Calculated properties

SrZrO₃ in the perovskite structure with 1 Nb and 1 N substituting for Zr and O, respectively, per 8 f.u., most stable configuration found, fully relaxed, P1 symmetry, pseudocubic a ≤ b ≤ c by DFT (PBEsol) (remark: not checked against measurements; includes local shifts around the defects) -> average a-axis polar displacement of zirconium atoms 0.003 Å, avg. Zr polar shift ∥ b 0.003 Å, site-averaged Zr polar displacement δ_c 0.017 Å
perovskite BaZrO3 with 2 N for O and 1 O vacancy in 8 formula units, lowest arrangement found, stress-free, space group P1, pseudocubic axes a ≤ b ≤ c by DFT-LDA (remark: not checked against measurements; functionals disagree on whether it's polar; includes local shifts around the defects) -> average a-axis polar displacement of zirconium atoms 0.005 Å, avg. Zr polar shift ∥ b 0.011 Å, site-averaged Zr polar displacement δ_c 0.008 Å